| crystal | symmetry | system | theory | result |
|---|---|---|---|---|
| LiH₃As₂O₇ | P-1, triclinic | - | HSE06 hybrid DFT | calculated Eg 5.67 eV |
| MgFePt6 | P4/mmm | (111) surface | r2SCAN meta-GGA | γ_surf 1.96 J/m^2 |